Calculated properties

ZnMgSiO4 (space group Cmc21) / rigid-ion Morse (force field) / volume: 9 Å³/atom
Zn3HgCd2S6 (space group P3m1) / Stillinger-Weber (force field) / lowest optical phonon at the zone centre (negative if imaginary): 34.68 cm⁻¹
Mo4InGeC2 (space group P-6m2) / r²SCAN / volume: 14 Å³/atom
TiPtAl (space group P63/mmc), +2.4% uniaxial strain along [11-20] / r²SCAN / mean transverse strain: -0.745 %
α-GeSe, uniaxial [010] strain of -0.5% / rVV10 / energy relative to the unstrained cell: 0.085 meV/atom / uniaxial stress, positive in tension: -0.215 GPa
AuPdTi4 (space group Cmmm) / DFT-LDA / density of states within about 0.2 eV of the Fermi level: 0.626 states/eV per atom
Mo3V (space group Fm-3m) / PET-OMat-S (machine-learned potential) / bulk modulus: 237 GPa
AlAgSiTe4 (space group I-4) / GGA-PBEsol / computed band gap: 0.9 eV
HgCdSe2 (space group Cm) / r²SCAN / volume: 29 Å³/atom
MgBi2O6 (space group P-31m) / GGA-PBEsol / formation energy: -1.2 eV/atom
La2Ba2O2Se3 (space group C2/m) / HSE (remark: doubtful) / hole mass (harmonic mean over directions): 0.624 m_e
CuPt-ordered In2PAs (space group R3m) / HISS / volume: 26 Å³/atom
RbCsSe (space group P4/nmm) / HSE / computed band gap: 2.5 eV
ZrCo2Ge2 (space group I4/mmm), under biaxial strain of -0.8% in the (110) plane / DFT-LDA / density of states within about 0.2 eV of the Fermi level: 0.605 states/eV per atom / energy relative to the unstrained cell: 2.117 meV/atom / mean in-plane stress, positive in tension: -3.076 GPa
Ag2Cu3Ni (space group P-3m1), +2% strain along the [0001] axis, no transverse cell relaxation / r²SCAN / lowest optical phonon at the zone centre (negative if imaginary): 43.47 cm⁻¹
Ir2PdSi2 (space group P-3m1) / r²SCAN / formation energy: -0.6 eV/atom